With r²SCAN, we obtain for the La-Ag-In-Al compound La2Ag3In4Al (P-4m2) a heat of formation of -0.43 eV/atom. With r²SCAN, we obtain for Zr2Ru5ZnB2 (zirconium ruthenium zinc boride) (P4/mbm) a density of electronic states at εF of 0.71 per eV per atom.